Mn7InN2 in P4/mmm, partner: Fe(001), face: (0 0 1) by a learned potential, on a structure that it relaxed and DFT didn't -> work of adhesion to Fe(001) from a machine-learning potential (structure relaxed with the potential, not with DFT) 3.50 J m-2